compound	space group	functional	result
MnB4	Immm	r²SCAN	mean Bader basin volume (Mn) 7.8 Å³; mean Bader basin volume (B) 7.1 Å³
YNi2B2	C2/c	r²SCAN	permittivity at 633 nm (ε1) -0.37; permittivity at 633 nm (ε2) 15
SrSiH	R-3m	r²SCAN	formation energy -0.51 eV/atom
Ba2SrBiO5	Cmc21	HSE	calculated band gap with spin-orbit coupling 0.00 eV
K4BeF6	Cc	r²SCAN	volume 16.4 Å³/atom
K2UZrO6	Fm-3m	r²SCAN	electrons per atom (filled shells, K 3p) 6.0; band centre from the valence band top (filled shells, K 3p) -11.42 eV; electrons per atom (filled shells, U 6d) 1.8; band centre from the valence band top (filled shells, U 6d) -2.85 eV; electrons per atom (filled shells, U 5f) 2.4; band centre from the valence band top (filled shells, U 5f) -1.75 eV
CuZn5	Amm2	r²SCAN	colour CIELAB (L*) 87; colour CIELAB (a*) 0.00; colour CIELAB (b*) -4; colour CIELAB (C*) 4
KSb3O5	P21/c	r²SCAN	mean electron effective mass 2.10 m_e
KMnF3	I4/mcm	r²SCAN+U	distance to the next valence band of its spin 0.00 eV
RbLiLu2O4	Cmcm	HSE	calculated least direct gap 5.28 eV; calculated band gap with spin-orbit coupling 5.25 eV; calculated least direct gap with spin-orbit coupling 5.27 eV
HfFe2Si2	I4/mmm	r²SCAN	resistivity times mean free path along worst axis 28.9 ×10⁻¹⁶ Ω m²
YNi2Rh3	P6/mmm	r²SCAN	states at the Fermi level 0.90 per eV per atom